DFT results

With DFT-r2SCAN, we obtain for Cs2KCo(CN)6 (space group P21/c) a nearest neighbours (C–N) of 1.16 Å, a nearest neighbours (Co–C) of 1.87 Å, a nearest neighbours (K–N) of 2.80 Å and a nearest neighbours (Cs–N) of 3.23 Å.

With DFT-r2SCAN, we obtain for VRh2Ir (space group Cmcm) a nearest neighbours (V–Ir) of 2.64 Å and a nearest neighbours (Rh–Rh) of 2.65 Å.

With DFT-r2SCAN, we obtain for TaRh6Pt5 (space group Cmmm) a nearest neighbours (Rh–Pt) of 2.67 Å, a nearest neighbours (Ta–Rh) of 2.71 Å and a nearest neighbours (Pt–Pt) of 2.72 Å.

Calculations on Au2GeTe3 (space group Imm2) with r2SCAN+rVV10 yield a nearest neighbours (Ge–Te) of 2.62 Å and a nearest neighbours (Au–Te) of 2.68 Å.

Calculations on ScPd5Ga (space group P4/mmm) with DFT-r2SCAN yield a nearest neighbours (Pd–Ga) of 2.51 Å, a nearest neighbours (Pd–Pd) of 2.81 Å and a nearest neighbours (Sc–Pd) of 2.81 Å.

With DFT-r2SCAN, we obtain for CsTlPb (space group Cm) a nearest neighbours (Pb–Pb) of 3.15 Å, a nearest neighbours (Tl–Pb) of 3.23 Å, a nearest neighbours (Cs–Tl) of 3.90 Å and a nearest neighbours (Cs–Pb) of 3.97 Å.

With DFT-r2SCAN, we obtain for Sc2ZnGe2 (space group P4/mbm) a nearest neighbours (Ge–Ge) of 2.45 Å, a nearest neighbours (Zn–Ge) of 2.64 Å and a nearest neighbours (Sc–Ge) of 2.73 Å.

Calculations on Ag5MgCl12 (space group C2/m) with r2SCAN+rVV10 yield a nearest neighbours (Ag–Cl) of 2.42 Å and a nearest neighbours (Mg–Cl) of 2.44 Å.